Formula, Case, Functional, Remark, Thermodynamic threshold (T = 0 K) [eV]
gas-phase ion-pair formation e⁻ + c-Si6H12 → H11Si6⁺ (SMILES [SiH]1[SiH2][SiH2][SiH2][SiH2][SiH2]1) + H⁻ + e⁻, parent molecule: cyclohexasilane, PBE0-D3(BJ)//ωB97X-D3(BJ), not checked against measurements, 9.35
gas-phase ion-pair formation e⁻ + ZrCl4(PMe3) → ZrCl3(PMe3)⁺ + Cl⁻ + e⁻, -, B2GP-PLYP-D3(BJ)//ωB97X-D3(BJ), not checked against measurements, 7.04
the gas-phase dissociative ionization e⁻ + Ru(allyl)Cl(CO)3 → RuCl(CO)3⁺ + allyl + 2 e⁻, -, B2GP-PLYP-D3(BJ)//ωB97X-D3(BJ), not checked against measurements, 10.94
dissociative electron attachment to gas-phase AcOH yielding H⁻ and OAc, parent molecule: acetic acid, PBE0-D3(BJ)//ωB97X-D3(BJ), not checked against measurements, 3.84
gas-phase dissociative ionization e⁻ + MoCp2Br → MoCpBr⁺ + Cp + 2 e⁻, -, B2GP-PLYP-D3(BJ)//ωB97X-D3(BJ), not checked against measurements, 10.47
O⁻ formation via the gas-phase ion-pair process LuO + e → O⁻ + Lu⁺ + e, -, r2SCAN-D4//ωB97X-D3(BJ), not checked against measurements, 11.50
gas-phase dissociative ionization e⁻ + AsH2Me → AsH2⁺ + CH3 + 2 e⁻, -, r2SCAN-D4//ωB97X-D3(BJ), not checked against measurements, 12.11
the gas-phase dissociative electron attachment e⁻ + Fe(CO)3(OH2) → Fe(CO)2(OH2)⁻ (as loosely held pieces) + CO, -, r2SCAN-D4//ωB97X-D3(BJ), not checked against measurements; a ground state's spin is unsure, 1.41
the gas-phase dissociative ionization e⁻ + Ni(acac) → Ni⁺ + acac + 2 e⁻, acac: acetylacetonato, B2GP-PLYP-D3(BJ)//ωB97X-D3(BJ), not checked against measurements, 11.82
the gas-phase dissociative ionization e⁻ + IrO2Br → IrO2 + Br⁺ + 2 e⁻, -, B2GP-PLYP-D3(BJ)//ωB97X-D3(BJ), not checked against measurements, 14.81
gas-phase electron-impact dissociative ionization e + Si(O)H → SiH⁺ + O + 2e, -, r2SCAN-D4//ωB97X-D3(BJ), not checked against measurements, 14.43
B(OH)₂ + F⁺ + 2e⁻ channel in the electron ionization of gas-phase BF(OH)₂, -, PBE0-D3(BJ)//ωB97X-D3(BJ), not checked against measurements, 24.46
ion-pair production in the gas phase (e + Al(OH)₃ → Al(OH)₂⁺ + OH⁻ + e), -, ωB97M-V//ωB97X-D3(BJ), not checked against measurements; a structure keeps a stray imaginary mode, 11.00
reaction CrBr₂(g) + e⁻ → CrBr⁻(g) + Br(g), -, r2SCAN-D4//ωB97X-D3(BJ), not checked against measurements; a ground state's spin is unsure, 1.94
dissociative electron attachment to gas-phase Ni(C₂H₄)(CO)₃ producing Ni(C₂H₄)(CO)₂⁻ and CO, -, PBE0-D3(BJ)//ωB97X-D3(BJ), not checked against measurements; the double hybrid and the other functionals disagree, 0.28
the gas-phase dissociative electron attachment e⁻ + HfCl3(NH2) → HfCl2(NH2) + Cl⁻, -, B2GP-PLYP-D3(BJ)//ωB97X-D3(BJ), not checked against measurements, 1.80
gas-phase dissociative ionization e⁻ + InMe3(PH3) → InMe2(PH3) + CH3⁺ + 2 e⁻, -, ωB97M-V//ωB97X-D3(BJ), not checked against measurements, 12.54
gas-phase dissociative ionization e⁻ + HfCl2(NMe2) → HfCl(NMe2) + Cl⁺ + 2 e⁻, -, r2SCAN-D4//ωB97X-D3(BJ), not checked against measurements; the spin-orbit correction may lower a closed shell slightly too much, 18.51
dissociative electron attachment to gas-phase PH₂(SH) yielding H⁻ and PH(SH), -, ωB97M-V//ωB97X-D3(BJ), not checked against measurements, 2.44
ion-pair production in the gas phase (e + CBrI₂ → CBrI⁺ + I⁻ + e), -, CCSD(T)//ωB97X-D3(BJ), not checked against measurements, 7.26
EI fragmentation Ru(C₂H₄)(CO)₃ + e⁻ → [C₂H₄]⁺ + Ru(CO)₃ + 2e⁻ (gas phase), -, r2SCAN-D4//ωB97X-D3(BJ), not checked against measurements, 11.77
reaction VO₂Cl(g) + e⁻ → VO₂⁻(g) + Cl(g), -, r2SCAN-D4//ωB97X-D3(BJ), not checked against measurements, 2.49
gas-phase dissociative electron attachment e⁻ + BH2(SMe) → BH(SMe)⁻ + H, -, CCSD(T)//ωB97X-D3(BJ), not checked against measurements, 3.67
gas-phase dissociative electron attachment e⁻ + Mo(iPr)F5 → Mo(iPr)F4⁻ + F, -, B2GP-PLYP-D3(BJ)//ωB97X-D3(BJ), not checked against measurements, 0.69